{"formula": "amorphous In-Ga-Zn oxide (In:Ga:Zn = 2:1:1)", "case": "O atom (bonded to 2 In and 2 Zn; 2.64 Å from the defect) at an O vacancy holding one H (charge +1; as H on metal; the missing O was bonded to 2 In, 1 Ga and 1 Zn; nearest metals In at 2.1 Å, Zn at 2.2 Å, In at 2.2 Å, Ga at 2.5 Å and Zn at 3.0 Å)", "xc": "r2SCAN", "remark": "such values missed their lab check; a learned potential made the glass", "quadrupole coupling C_Q of ¹⁷O [MHz]": -1.33, "field-gradient asymmetry η": 0.89}
{"formula": "single adsorbed Ir atom on Ir(111) surface-alloyed with Ta to 25% of the top layer", "xc": "PBEsol", "remark": "not checked against measurements; the added element's arrangement is assumed", "hopping diffusion barrier in the easiest direction [eV]": 0.629}
{"formula": "clean ruthenium (0001) surface", "case": "full inhibitor layer of bis(dimethylamino)dimethylsilane (bound by SiMe2(NMe2)2 → SiC6H17N2* + ½ H2), 1.9 molecules per nm² in a 1.57 nm² surface cell", "xc": "r2SCAN+rVV10", "work function [eV]": 2.97}
{"formula": "gas-phase dissociation TiCp(NH2) → Ti(NH2) + Cp", "xc": "CCSD(T)//ωB97X-D3(BJ)", "remark": "not checked against measurements", "bond dissociation energy at 0 K [eV]": 4.68}
{"formula": "a-InGaZnO4 (cooling rate 270 K/ps)", "case": "O atom (bonded to 2 In and 2 Zn at 2.01 to 2.22 Å), quenched structure 8, no defects", "xc": "r2SCAN", "remark": "such values missed their lab check; a learned potential made the glass", "quadrupole coupling C_Q of ¹⁷O [MHz]": 1.37, "field-gradient asymmetry η": 0.70}
{"formula": "wurtzite AlN with Sc on 27.1% of the cation sites", "case": "(0001) film at +1% biaxial strain, one quasi-random Al35Sc13N48 cell, lowest unconstrained path found for polarization reversal in 48 formula units", "xc": "r2SCAN+rVV10", "remark": "not checked against measurements", "switching barrier [meV per formula unit]": 65.8}
{"formula": "Si", "case": "diffusion of Si-site B via Si vacancies, path: the lowest for long-range travel, charge 0", "xc": "r2SCAN", "remark": "a rival form or path lies close; this method missed its lab check", "lowest principal value of the saddle's elastic dipole less the ground state's orientation average (positive if it expands the crystal) [eV]": -16.1, "middle principal value of the saddle's elastic dipole less the ground state's orientation average (positive if it expands the crystal) [eV]": -6.3, "highest principal value of the saddle's elastic dipole less the ground state's orientation average (positive if it expands the crystal) [eV]": 5.7}
{"formula": "amorphous 1:1:2 indium-gallium-zinc oxide", "case": "O atom (bonded to 1 In, 1 Ga and 1 Zn at 1.81 to 2.13 Å), quenched structure 2, no defects", "xc": "LAK on r2SCAN geometries", "remark": "such values missed their lab check; a learned potential made the glass", "quadrupole coupling C_Q of ¹⁷O [MHz]": 3.86}
{"formula": "gas-phase reaction AlMeCl2(OH2) → AlMeCl2 + H2O", "xc": "a collision-limit estimate on CCSD(T)//PBE0-D3(BJ)", "remark": "not checked against measurements", "log10 of an upper bound on the high-pressure rate constant in s⁻¹ (200 °C)": 6.5, "log10 of an upper bound on the high-pressure rate constant in s⁻¹ (300 °C)": 8.3, "log10 of an upper bound on the high-pressure rate constant in s⁻¹ (400 °C)": 9.6}
{"formula": "Sn_Rh in RhAl(110) (Al/Rh-terminated, site depth 0.2 Å)", "case": "tin relaxes away from the ideal site", "xc": "RPBE on rescaled rev-vdW-DF2 geometries", "remark": "the same calculation in rev-vdW-DF2 missed its lab check on pure metals", "substitution energy (Sn taken from solid α-Sn, Rh returned to solid Rh) [eV]": 1.28, "segregation energy (from the like site 4.3 Å deep, negative if this site is favored) [eV]": -3.14}
{"formula": "the aqueous cleavage of the Si-N bond of Si(OPO(OH)2)(OH)2-NHSiH3 (a cluster model of nitride in phosphoric acid) by OH⁻", "case": "3 further explicit waters, etchant at 1 mol/L, associative path", "xc": "ωB97M-V/SMD//B3LYP-D4", "remark": "this method missed its lab check; the change with temperature is unreliable; ωB97M-V's Si-N barriers are far below those from measured etch rates", "Gibbs energy barrier at 80 °C (largest rise from the reactants or any minimum reached first) [kJ/mol]": 58.2, "log10 of the Eyring rate per bond in s⁻¹ (80 °C, 1 mol/L of etchant)": 4.3}
{"formula": "the reaction C2* → 2 C* on Hf/N-terminated HfN(100)", "xc": "r2SCAN+rVV10//rev-vdW-DF2", "remark": "not checked against measurements; the program warned about an electronic state", "reaction energy (each species adsorbed separately) [eV]": 1.32}
{"formula": "wurtzite Al0.67Sc0.33N with Zn on 2.08% of the cation sites and Ti on 2.08% of the cation sites", "case": "stress-free, one quasi-random Al30Sc16TiZnN48 cell", "xc": "HSE06", "longitudinal sound speed along c at open circuit [km/s]": 8.63}
{"formula": "organosilicate glass (SiCOH) with one methyl group to each Si (modelled as Si22C22O33H66)", "case": "one Ar atom, at one cell's bottleneck, centred 1.87 Å from the nearest atom of the undisturbed glass, closest contact Ar to H 2.63 Å", "xc": "transition-state theory on r2SCAN+rVV10", "remark": "not checked against measurements; the glass is a bond-switching model; uncertain by an order of magnitude or more; a real film may be far more permeable", "log10 of the permeability in mol/(m s Pa) (that cell's, dilute gas, 25 °C)": -16.0, "log10 of the permeability in mol/(m s Pa) (that cell's, dilute gas, 200 °C)": -15.1, "log10 of the permeability in mol/(m s Pa) (that cell's, dilute gas, 400 °C)": -14.6}
{"formula": "clean (001) surface of C54-type TiSi2", "case": "acetic acid adsorbed, slab cell with a surface area of 1.57 nm²", "xc": "r2SCAN+rVV10", "remark": "includes a rearrangement of the surface; the slab has a lower form", "change in the cell's dipole moment on adsorption (positive if its positive end points outward) [e Å]": 0.26, "change in work function on adsorption [eV]": -0.31, "zero-point correction to the adsorption energy [eV]": 0.04, "harmonic entropy of adsorption (250 °C, 1 bar) [J/(mol K)]": -221}
{"formula": "polar orthorhombic HfO2", "sg": "Pca21, No. 29", "case": "C(O), charge +3, spin 1/2, on the O site with 4 Hf at a mean 2.18 Å, about C1 symmetry, nucleus: Hf with 6 O at 2.02 to 2.32 Å and 1 C at 2.25 Å, 2.25 Å from the atom with the most spin", "xc": "PBEsol on HSE06 geometries", "remark": "the electron may be partly the host's own; the isotropic part lacks core polarization", "isotropic ¹⁷⁷Hf hyperfine coupling a [MHz]": 46.1, "axial ¹⁷⁷Hf hyperfine coupling b (A∥ = a + 2b) [MHz]": 10.6}
{"formula": "adsorbed SO2 on the Si0.5Ge0.5(100)-2×1 surface with singly H-terminated dimers (one H per dimer atom)", "case": "not dissociated, surface concentration 0.82E14 cm-2", "xc": "rev-vdW-DF2//r2SCAN+rVV10", "remark": "not checked against measurements; one random arrangement of the alloy", "adsorption energy (negative if bound) [eV]": -0.23}
{"formula": "amorphous In2O3", "case": "O atom (neighbours In at 2.01 Å (which has 5 O), In at 2.06 Å (5 O), In at 2.12 Å (6 O); 2.94 Å from the defect) at an O vacancy (charge +2; the missing O was bonded to 4 In; nearest metals In at 2.5 Å, In at 2.6 Å, In at 2.6 Å, In at 2.8 Å and In at 3.3 Å), 1 eV broadening, energy scale calibrated to ZnO's measured peak", "xc": "r2SCAN with half a core hole", "remark": "such values missed their lab check; a learned potential made the glass", "onset of the O K-edge absorption (where the cross-section reaches 0.25 Mb) [eV]": 531.40, "centroid of the O K-edge absorption (over 528 to 548 eV) [eV]": 538.63, "peak energy of the O K-edge absorption (1st of 4 peaks) [eV]": 533.7, "peak energy of the O K-edge absorption (2nd of 4 peaks) [eV]": 537.3, "peak energy of the O K-edge absorption (3rd of 4 peaks) [eV]": 539.5, "peak energy of the O K-edge absorption (4th of 4 peaks) [eV]": 547.3}
{"formula": "SiMe3(NHSiMe3) adsorbed on α-cristobalite SiO2(101) with 4.9 Si-CH3 per nm²", "case": "not dissociated, surface concentration 0.61E14 cm-2", "xc": "rev-vdW-DF2//r2SCAN+rVV10", "remark": "not checked against measurements", "adsorption energy (negative if bound) [eV]": -0.44}
{"formula": "cubic Sc2O3", "case": "B(Sc), Wyckoff position 24d, coordinated by 6 O at an average distance of 2.12 Å", "xc": "r2SCAN with HSE06 band edges + a polaron self-interaction correction", "zero phonon line (electron capture at charge +1) [eV]": 4.44, "relaxation energy (electron capture at charge +1) [eV]": 1.07, "mean phonon energy (electron capture at charge +1) [meV]": 61, "lower bound on the Huang Rhys factor (electron capture at charge +1)": 17.5, "classical barrier to nonradiative capture (electron capture at charge +1) [eV]": 2.65, "emission width at 300 K (electron capture at charge +1) [eV]": 0.66}
{"formula": "the reaction Ta(CH3)3Cl2* → Ta(CH3)2Cl2* + CH3* on Si-terminated TaSi2(10-12)", "xc": "harmonic transition-state theory on rev-vdW-DF2", "remark": "this method missed its lab check on barriers; the surface itself rearranges", "log10 of the backward rate constant in s⁻¹ (300 °C, per site at unit coverages)": 1.7}
{"formula": "the aqueous cleavage of the Si-O bond of SiF3-OSi(CH3)3 (a cluster model of a silylated oxide or low-k film) by water", "case": "3 further explicit waters, in pure water, associative path", "xc": "ωB97M-V/SMD//B3LYP-D4", "remark": "this method missed its lab check; the change with temperature is unreliable; a lower path may exist", "Gibbs energy barrier at 80 °C (largest rise from the reactants or any minimum reached first) [kJ/mol]": 73.6, "log10 of the Eyring rate per bond in s⁻¹ (80 °C, in pure water)": 2.0, "Gibbs energy barrier at 160 °C (largest rise from the reactants or any minimum reached first) [kJ/mol]": 85.5, "log10 of the Eyring rate per bond in s⁻¹ (160 °C, in pure water)": 2.6}
{"formula": "gaseous Al(iBu)Cl2", "case": "name: dichloro(isobutyl)aluminium", "xc": "ωB97M-V//ωB97X-D3(BJ)", "change in the cation's energy on relaxing from the neutral's geometry [eV]": -0.93}
{"formula": "isolated neutral Si–Lu diatomic system", "case": "for the lowest state found, signed by the polarity of the lutetium end", "xc": "scalar-relativistic r2SCAN", "dipole moment (1.2 Å apart) [D]": 1.89, "dipole moment (1.3 Å apart) [D]": 1.91, "dipole moment (1.4 Å apart) [D]": 1.88, "dipole moment (1.5 Å apart) [D]": 1.85, "dipole moment (1.6 Å apart) [D]": 1.96, "dipole moment (1.8 Å apart) [D]": 2.98}